Zr4MgSn in I422 | rev-vdW-DF2 | D(E) averaged from about 0.2 eV below to about 0.2 eV above EF: 1.056 states/eV per atom
TiTa₃Si₂ in Fmm2 | DFT-PBEsol | D(E) averaged from about 0.2 eV below to about 0.2 eV above EF: 0.612 states/eV per atom | Hill-averaged shear modulus GH: 126.9 GPa | polycrystalline Young's modulus (Hill): 316.6 GPa | Poisson's ratio from the Hill-averaged bulk and shear moduli: 0.247 | aggregate compressional wave velocity VP: 5.741 km/s | transverse sound velocity vt of the polycrystalline aggregate: 3.328 km/s